Simulation summary

We ran HSE06 hybrid DFT on Ba₃PtBi₃ (C2/m) and found that its calculated E_gap is 0.00 eV.
We ran r2SCAN meta-GGA on MgPd2Au (P4/mmm) and found that its ρλ along the worst axis is 11.8 ×10⁻¹⁶ Ω m².